Simulation summary

formula & system & method & remark & result \\
\hline
amorphous In-Zn oxide (In:Zn = 2:1) & O atom (bonded to 4 In; 3.96 Å from the defect) at interstitial H (charge +1; as a hydroxyl; nearest metals Zn at 2.4 Å, Zn at 2.5 Å, In at 2.6 Å, Zn at 2.6 Å and Zn at 3.0 Å) & HSE06 on r2SCAN geometries & such values missed their lab check; a learned potential made the glass & nuclear quadrupole coupling constant C_Q of ¹⁷O -2.99 MHz \\
amorphous In-Ga-O with In:Ga = 2:1 & O atom (bonded to 3 In and 1 Ga; 3.02 Å from the defect) at an O vacancy holding one H (charge -1; as H on metal; the missing O was bonded to 2 In and 1 Ga; nearest metals Ga at 1.6 Å, In at 1.9 Å, In at 2.4 Å, In at 3.1 Å and Ga at 3.1 Å) & r2SCAN meta-GGA & such values missed their lab check; a learned potential made the glass; metals trap two of the electrons, and in HSE06 such forms are almost never as stable as charge +1 & nuclear quadrupole coupling constant C_Q of ¹⁷O -3.01 MHz; quadrupolar asymmetry 0.47 \\
non-crystalline In–Ga–Zn oxide with [In]:[Ga]:[Zn] = 1:4:1 & O atom (bonded to 2 In and 2 Ga at 1.87 to 2.33 Å), pristine, quenched model 5 & LAK on r2SCAN geometries & such values missed their lab check; a learned potential made the glass & nuclear quadrupole coupling constant C_Q of ¹⁷O -2.64 MHz \\
non-crystalline In–Ga–Zn oxide with [In]:[Ga]:[Zn] = 2:1:1 & O atom (bonded to 2 In and 1 Zn; 3.65 Å from the defect) at an O vacancy holding one H (charge -1; as H on metal; the missing O was bonded to 3 In and 1 Zn; nearest metals Zn at 1.7 Å, In at 1.9 Å, In at 2.0 Å, In at 2.4 Å and Ga at 3.7 Å) & r2SCAN meta-GGA & such values missed their lab check; a learned potential made the glass; it may ionize in a larger cell; metals trap two of the electrons, and in HSE06 such forms are almost never as stable as charge +1 & nuclear quadrupole coupling constant C_Q of ¹⁷O 4.66 MHz; quadrupolar asymmetry 0.29 \\
non-crystalline In–Ga–Zn oxide with [In]:[Ga]:[Zn] = 2:3:1 & O atom (bonded to 1 In, 2 Ga and 1 Zn; 3.65 Å from the defect) at interstitial H (charge -1; as H on metal; nearest metals In at 1.9 Å, In at 2.0 Å, Ga at 2.7 Å, In at 3.1 Å and Zn at 3.2 Å) & r2SCAN meta-GGA & such values missed their lab check; a learned potential made the glass; usually not the lowest form at this charge; includes a lasting rearrangement of the glass & nuclear quadrupole coupling constant C_Q of ¹⁷O -2.92 MHz; quadrupolar asymmetry 0.89 \\
non-crystalline In–Ga–Zn oxide with [In]:[Ga]:[Zn] = 3:2:1 & O atom (bonded to 2 In and 1 Ga; 3.88 Å from the defect) at interstitial H (charge -1; as H on metal; nearest metals Ga at 1.7 Å, Zn at 1.7 Å, Ga at 2.4 Å, In at 2.9 Å and In at 2.9 Å) & r2SCAN meta-GGA & such values missed their lab check; a learned potential made the glass; usually not the lowest form at this charge; the sign means little, as η is near 1 & nuclear quadrupole coupling constant C_Q of ¹⁷O 3.74 MHz; quadrupolar asymmetry 0.98 \\
amorphous Ga-Zn-O with Ga:Zn = 5:1 & O atom (bonded to 3 Ga; 3.09 Å from the defect) at an O vacancy (charge +2; the missing O was bonded to 3 Ga and 1 Zn; nearest metals Ga at 1.9 Å, Ga at 2.3 Å, Zn at 2.5 Å, Ga at 2.8 Å and Ga at 3.0 Å) & HSE06 on r2SCAN geometries & such values missed their lab check; a learned potential made the glass; includes a lasting rearrangement of the glass & nuclear quadrupole coupling constant C_Q of ¹⁷O 6.79 MHz \\
amorphous In-Zn-O with In:Zn = 5:1 & O atom (bonded to 3 In and 1 Zn; 3.05 Å from the defect) at an O vacancy (charge 0; the missing O was bonded to 3 In; nearest metals In at 1.6 Å, In at 1.9 Å, In at 2.1 Å, In at 3.6 Å and In at 3.6 Å) & HSE06 on r2SCAN geometries & such values missed their lab check; a learned potential made the glass & nuclear quadrupole coupling constant C_Q of ¹⁷O 2.23 MHz \\
non-crystalline In–Ga–Zn oxide with [In]:[Ga]:[Zn] = 1:2:1 & O atom (bonded to 1 In, 1 Ga and 1 Zn; 3.55 Å from the defect) at an O vacancy holding two H (charge +2; as one H on metal and a hydroxyl; the missing O was bonded to 2 Ga and 1 Zn; nearest metals Ga at 1.6 Å, Zn at 2.7 Å, Ga at 2.8 Å, Ga at 2.8 Å and Ga at 3.1 Å) & r2SCAN meta-GGA & such values missed their lab check; a learned potential made the glass & nuclear quadrupole coupling constant C_Q of ¹⁷O -3.52 MHz; quadrupolar asymmetry 0.78 \\
a-InGaZnO$_4$ cooled at a rate of 3 × 10¹² K/s & O atom (bonded to 1 In and 3 Zn; 2.92 Å from the defect) at an O vacancy with one H 2.9 Å away (charge -1; as H on metal; the missing O was bonded to 3 In; the metals nearest to the vacant site are In at 1.9 Å, In at 1.9 Å, In at 2.0 Å, Zn at 2.9 Å and Ga at 3.5 Å) & HSE06 on r2SCAN geometries & such values missed their lab check; a learned potential made the glass; metals trap two of the electrons, and in HSE06 such forms are almost never as stable as charge +1; includes a lasting rearrangement of the glass & nuclear quadrupole coupling constant C_Q of ¹⁷O -2.36 MHz \\
amorphous In-Ga-Zn oxide (In:Ga:Zn = 2:1:2) & O atom (bonded to 1 In, 1 Ga and 1 Zn; 3.19 Å from the defect) at an O vacancy holding two H (charge +2; as one H on metal and a hydroxyl; the missing O was bonded to 1 In, 1 Ga and 1 Zn; nearest metals Ga at 1.7 Å, In at 2.3 Å, Zn at 2.4 Å, In at 3.3 Å and Zn at 3.4 Å) & HSE06 on r2SCAN geometries & such values missed their lab check; a learned potential made the glass & nuclear quadrupole coupling constant C_Q of ¹⁷O 5.68 MHz \\
non-crystalline In–Ga–Zn oxide with [In]:[Ga]:[Zn] = 2:1:3 & O atom (bonded to 2 In and 2 Zn; 4.00 Å from the defect) at an O vacancy holding one H (charge -1; as H on metal; the missing O was bonded to 2 In, 1 Ga and 1 Zn; nearest metals In at 1.8 Å, In at 2.2 Å, Ga at 2.4 Å, Zn at 2.8 Å and Zn at 3.4 Å) & r2SCAN meta-GGA & such values missed their lab check; a learned potential made the glass; it may ionize in a larger cell; metals trap two of the electrons, and in HSE06 such forms are almost never as stable as charge +1; includes a lasting rearrangement of the glass & nuclear quadrupole coupling constant C_Q of ¹⁷O 3.75 MHz; quadrupolar asymmetry 0.46 \\
non-crystalline In–Ga–Zn oxide with [In]:[Ga]:[Zn] = 3:1:2 & O atom (bonded to 1 In, 1 Ga and 2 Zn; 2.90 Å from the defect) at an O vacancy holding two H (charge 0; as two H on metals; the missing O was bonded to 1 In and 2 Zn; nearest metals Zn at 2.0 Å, In at 2.0 Å, Zn at 2.3 Å, In at 3.2 Å and Ga at 3.5 Å) & LAK on r2SCAN geometries & such values missed their lab check; a learned potential made the glass; the sign means little, as η is near 1 & nuclear quadrupole coupling constant C_Q of ¹⁷O -1.74 MHz \\
amorphous Ga-Zn-O with Ga:Zn = 1:2 & O atom (bonded to 4 Zn; 3.85 Å from the defect) at an O vacancy (charge 0; the missing O was bonded to 2 Ga and 2 Zn; nearest metals Ga at 1.5 Å, Zn at 1.5 Å, Ga at 1.9 Å, Zn at 2.9 Å and Ga at 3.5 Å) & HSE06 on r2SCAN geometries & such values missed their lab check; a learned potential made the glass; the sign means little, as η is near 1 & nuclear quadrupole coupling constant C_Q of ¹⁷O 1.37 MHz \\
non-crystalline Ga$_2$O$_3$ & O atom (bonded to 3 Ga at 1.85 to 1.96 Å), pristine, quenched model 5 & LAK on r2SCAN geometries & such values missed their lab check; a learned potential made the glass & nuclear quadrupole coupling constant C_Q of ¹⁷O 4.69 MHz \\
amorphous In-Ga oxide (In:Ga = 3:1) & O atom (bonded to 2 In and 1 Ga at 1.84 to 2.30 Å), defect-free, quenched sample 8 & LAK on r2SCAN geometries & such values missed their lab check; a learned potential made the glass & nuclear quadrupole coupling constant C_Q of ¹⁷O 4.80 MHz \\
non-crystalline In–Ga–Zn oxide with [In]:[Ga]:[Zn] = 3:1:1 & O atom (bonded to 3 In and 1 Zn; 2.71 Å from the defect) at an O vacancy holding one H (charge -1; as H on metal; the missing O was bonded to 2 In, 1 Ga and 1 Zn; nearest metals Zn at 2.0 Å, Ga at 2.1 Å, In at 2.3 Å, In at 2.5 Å and In at 3.2 Å) & r2SCAN meta-GGA & such values missed their lab check; a learned potential made the glass; it may ionize in a larger cell; metals trap two of the electrons, and in HSE06 such forms are almost never as stable as charge +1 & nuclear quadrupole coupling constant C_Q of ¹⁷O 3.06 MHz; quadrupolar asymmetry 0.46 \\
amorphous In-Ga-O with In:Ga = 1:2 & O atom (bonded to 3 Ga; 3.95 Å from the defect) at interstitial H (charge +1; as a hydroxyl; nearest metals Ga at 2.6 Å, Ga at 2.6 Å, Ga at 2.7 Å, Ga at 3.1 Å and In at 3.3 Å) & HSE06 on r2SCAN geometries & such values missed their lab check; a learned potential made the glass; includes a lasting rearrangement of the glass & nuclear quadrupole coupling constant C_Q of ¹⁷O 6.05 MHz \\
amorphous In-Ga oxide (In:Ga = 1:1) & O atom (bonded to 3 In and 1 Ga; 3.42 Å from the defect) at an O vacancy (charge +2; the missing O was bonded to 3 Ga; nearest metals Ga at 2.0 Å, Ga at 2.2 Å, Ga at 2.3 Å, Ga at 3.2 Å and In at 3.5 Å) & LAK on r2SCAN geometries & such values missed their lab check; a learned potential made the glass & nuclear quadrupole coupling constant C_Q of ¹⁷O -1.90 MHz \\
amorphous In-Ga-Zn oxide (In:Ga:Zn = 5:1:3) & O atom (bonded to 3 In and 1 Zn; 2.96 Å from the defect) (the higher in coupling of 2 such) at an O vacancy with one H 3.8 Å away (charge -1; as H on metal; the missing O was bonded to 1 Ga and 2 Zn; the metals nearest to the vacant site are In at 1.6 Å, In at 1.8 Å, Zn at 1.9 Å, Zn at 3.5 Å and In at 3.6 Å) & HSE06 on r2SCAN geometries & such values missed their lab check; a learned potential made the glass; it may ionize in a larger cell; metals trap two of the electrons, and in HSE06 such forms are almost never as stable as charge +1 & nuclear quadrupole coupling constant C_Q of ¹⁷O 2.94 MHz \\
amorphous In-Ga-Zn oxide (In:Ga:Zn = 1:3:2) & O atom (bonded to 2 In and 1 Ga; 3.22 Å from the defect) at an O vacancy with one H 2.5 Å away (charge -1; as H on metal; the missing O was bonded to 2 In, 1 Ga and 1 Zn; the metals nearest to the vacant site are In at 1.8 Å, In at 1.9 Å, Ga at 2.3 Å, Zn at 2.5 Å and Zn at 3.7 Å) & HSE06 on r2SCAN geometries & such values missed their lab check; a learned potential made the glass; metals trap two of the electrons, and in HSE06 such forms are almost never as stable as charge +1 & nuclear quadrupole coupling constant C_Q of ¹⁷O 3.29 MHz \\
amorphous In-Zn oxide (In:Zn = 1:3) & O atom (bonded to 1 In and 3 Zn; 3.05 Å from the defect) at an O vacancy holding two H (charge +2; as one H on metal and a hydroxyl; the missing O was bonded to 4 Zn; nearest metals Zn at 1.9 Å, Zn at 1.9 Å, Zn at 2.1 Å, Zn at 3.2 Å and Zn at 3.4 Å) & r2SCAN meta-GGA & such values missed their lab check; a learned potential made the glass & nuclear quadrupole coupling constant C_Q of ¹⁷O 2.53 MHz; quadrupolar asymmetry 0.71 \\
amorphous Ga-Zn-O with Ga:Zn = 2:1 & O atom (bonded to 3 Ga and 1 Zn; to 2 Ga and 1 Zn without the defect; 3.88 Å from the defect) at interstitial H (charge -1; as a hydroxyl; nearest metals Ga at 2.5 Å, Ga at 2.7 Å, Ga at 3.1 Å, Ga at 3.3 Å and Ga at 3.3 Å) & r2SCAN meta-GGA & such values missed their lab check; a learned potential made the glass; metals trap two of the electrons; includes a lasting rearrangement of the glass; the sign means little, as η is near 1 & nuclear quadrupole coupling constant C_Q of ¹⁷O 3.09 MHz; quadrupolar asymmetry 0.98 \\
amorphous In-Zn-O with In:Zn = 1:2 & O atom (bonded to 2 In and 3 Zn; 3.89 Å from the defect) at interstitial H (charge -1; as a hydroxyl; nearest metals Zn at 2.7 Å, In at 2.7 Å, Zn at 2.8 Å, Zn at 3.1 Å and Zn at 3.1 Å) & LAK on r2SCAN geometries & such values missed their lab check; a learned potential made the glass; it may ionize in a larger cell; metals trap two of the electrons, and in HSE06 such forms are almost never as stable as charge +1; includes a lasting rearrangement of the glass & nuclear quadrupole coupling constant C_Q of ¹⁷O -2.18 MHz \\
amorphous In-Zn-O with In:Zn = 1:5 & O atom (bonded to 4 Zn at 1.96 to 2.04 Å) (the higher in coupling of 2 such), pristine, quenched model 5 & LAK on r2SCAN geometries & such values missed their lab check; a learned potential made the glass & nuclear quadrupole coupling constant C_Q of ¹⁷O -2.47 MHz \\
amorphous In-Ga oxide (In:Ga = 1:5) & O atom (bonded to 1 In and 2 Ga at 1.84 to 2.15 Å), defect-free, quenched sample 6 & LAK on r2SCAN geometries & such values missed their lab check; a learned potential made the glass & nuclear quadrupole coupling constant C_Q of ¹⁷O 5.31 MHz \\
amorphous In-Zn-O with In:Zn = 1:1 & O atom (bonded to 2 In and 1 Zn; to 3 In and 1 Zn without the defect; 3.60 Å from the defect) at interstitial H (charge -1; as a hydroxyl; nearest metals Zn at 2.4 Å, Zn at 2.5 Å, Zn at 2.6 Å, Zn at 2.8 Å and In at 3.3 Å) & r2SCAN meta-GGA & such values missed their lab check; a learned potential made the glass; it may ionize in a larger cell; metals trap two of the electrons, and in HSE06 such forms are almost never as stable as charge +1; the sign means little, as η is near 1 & nuclear quadrupole coupling constant C_Q of ¹⁷O -3.64 MHz; quadrupolar asymmetry 0.93 \\
amorphous Ga-Zn-O with Ga:Zn = 1:1 & O atom (bonded to 1 Ga and 2 Zn; 3.05 Å from the defect) at an O vacancy (charge +2; the missing O was bonded to 1 Ga and 3 Zn; nearest metals Ga at 2.2 Å, Zn at 2.7 Å, Zn at 2.8 Å, Zn at 2.8 Å and Zn at 3.1 Å) & r2SCAN meta-GGA & such values missed their lab check; a learned potential made the glass; includes a lasting rearrangement of the glass & nuclear quadrupole coupling constant C_Q of ¹⁷O 6.52 MHz; quadrupolar asymmetry 0.34 \\
non-crystalline In$_2$O$_3$ & O atom (bonded to 4 In at 2.10 to 2.34 Å) (the higher in coupling of 2 such), pristine, quenched model 6 & r2SCAN with semicore states & such values missed their lab check; a learned potential made the glass & nuclear quadrupole coupling constant C_Q of ¹⁷O 2.12 MHz \\
amorphous In-Ga-Zn oxide (In:Ga:Zn = 4:1:1) & O atom (bonded to 3 In; 3.98 Å from the defect) at interstitial H (charge -1; as H on metal; nearest metals In at 1.8 Å, In at 3.1 Å, In at 3.4 Å, In at 3.5 Å and In at 3.5 Å) & r2SCAN meta-GGA & such values missed their lab check; a learned potential made the glass; usually not the lowest form at this charge & nuclear quadrupole coupling constant C_Q of ¹⁷O 5.11 MHz; quadrupolar asymmetry 0.29 \\
amorphous Ga-Zn-O with Ga:Zn = 1:5 & O atom (bonded to 1 Ga and 2 Zn; 2.88 Å from the defect) at interstitial H (charge -1; as H on metal; nearest metals Zn at 1.6 Å, Zn at 1.7 Å, Zn at 3.1 Å, Zn at 3.5 Å and Ga at 3.5 Å) & LAK on r2SCAN geometries & such values missed their lab check; a learned potential made the glass; usually not the lowest form at this charge; includes a lasting rearrangement of the glass & nuclear quadrupole coupling constant C_Q of ¹⁷O 5.20 MHz \\
non-crystalline In–Ga–Zn oxide with [In]:[Ga]:[Zn] = 1:3:6 & O atom (bonded to 1 Ga and 3 Zn; 2.40 Å from the defect) at two interstitial H from a split H2 (charge 0; as one H on metal and a hydroxyl; the metals nearest to either H are Zn at 1.7 Å, Zn at 1.8 Å, Ga at 2.3 Å, Zn at 2.5 Å and In at 2.7 Å) & r2SCAN meta-GGA & such values missed their lab check; a learned potential made the glass & nuclear quadrupole coupling constant C_Q of ¹⁷O -3.14 MHz; quadrupolar asymmetry 0.46 \\